Computed values

PET-OMat-S (machine-learned potential) gives Ir5RhSi4 (space group C2/m) (+3.6% biaxial strain in the (001) plane) a volume of 15.2 Å³/atom.